Calculated properties

| compound | method | DOS within ~0.4 eV of EF [states/eV per atom] |
|---|---|---|
| cubic PdSe2 | TPSS | 0.582 |